DFT results

crystal & system & functional & remark & φ$_{Bn}$ at the interface where P points from the electrode into the film [eV] & electron injection barrier at the electrode to which the polarization points [eV] & hole SBH at the interface on the tail side of the polarization vector [eV] & hole SBH at the interface on the head side of the polarization vector [eV] \\
\hline
a shorted capacitor of polar (Pca21) Hf0.5Zr0.5O2 (001) between Mo(110) electrodes & 8 cation planes thick, ordered alloy, bcc Mo strained to fit the film, abrupt single-domain model, polarization counted from cubic fluorite, with Ta in place of all the outermost cations and 1/2 O added for each outermost cation at its top interface, polarized toward the top interface & PBEsol on r2SCAN+rVV10 geometries & the same calculation in HSE06 missed its lab check & 1.39 & 1.03 & 2.65 & 3.01 \\
TiN/o-Hf$_{0.5}$Zr$_{0.5}$O$_2$/TiN stack in short circuit ((001)-oriented Pca2_1 film, Ti-terminated (111) electrodes) & 8 cation planes thick, ordered alloy, rock-salt TiN strained to fit the film, abrupt single-domain model, polarization counted from cubic fluorite, with 1 O added for each outermost cation at its top interface, polarized toward the top interface & PBEsol on r2SCAN+rVV10 geometries & the same calculation in HSE06 missed its lab check; a band edge is near the Fermi level in r2SCAN+rVV10, so carriers may spill into the film & 0.72 & 0.24 & 3.32 & 3.80 \\
W/o-Hf$_{0.5}$Zr$_{0.5}$O$_2$/W stack in short circuit ((001)-oriented Pca2_1 film, (110)-oriented metal) & abrupt single-domain model, ordered alloy of 8 cation layers, bcc W coherently strained to the film, cubic fluorite as the polarization reference, full Al substitution of the terminal cations and 1/2 O vacancies per terminal cation at the top interface, polarized downward & PBEsol with a finer k-mesh on r2SCAN+rVV10 geometries & the same calculation in HSE06 missed its lab check & 2.12 & 1.71 & 1.95 & 2.36 \\
a shorted capacitor of polar (Pca21) Hf0.5Zr0.5O2 (111) between Ru(0001) electrodes & 6 cation planes thick, ordered alloy, at -2% biaxial strain, hcp Ru strained to fit the film, abrupt single-domain model, polarization counted from cubic fluorite & r2SCAN+rVV10 & the same calculation in HSE06 missed its lab check & 1.80 & 2.04 & 2.83 & 2.60 \\